Simulation summary

| Compound | Symmetry | Method | Remark | Spin Hall conductivity in r2SCAN [ħ/e S/cm] | Spin Hall conductivity in r2SCAN with the spin along its own flow [ħ/e S/cm] |
|---|---|---|---|---|---|
| TaGeSb | P4/nmm | r2SCAN, intrinsic part, bands filled at 300 K | - | -236 | 5 |
| Hf2N (dihafnium nitride) | P-3m1 | r2SCAN, intrinsic part, bands filled at 300 K | - | -194 | 67 |
| Ir3Ge2 (iridium germanide) | P-3m1 | r2SCAN, intrinsic part, bands filled at 300 K | - | 101 | 103 |
| Rh3Bi2S2 (rhodium bismuth sulfide) | R-3m | r2SCAN, intrinsic part, bands filled at 300 K | without its moments | 289 | 69 |
| Sc2Sb3Te | P4mm | r2SCAN, intrinsic part, bands filled at 300 K | - | -19 | 236 |
| TaC (tantalum carbide) | P6_3/mmc | r2SCAN, intrinsic part, bands filled at 300 K | - | -869 | 42 |
| Bi2Pd3Au4Te6 (bismuth palladium gold telluride) | P-3m1 | r2SCAN, intrinsic part, bands filled at 300 K | - | 710 | 337 |
| Ta4WGa3C (tantalum tungsten gallium carbide) | P6_322 | r2SCAN, intrinsic part, bands filled at 300 K | - | -1317 | 185 |
| CdBi6 | R-3 | r2SCAN, intrinsic part, bands filled at 300 K | - | 229 | 199 |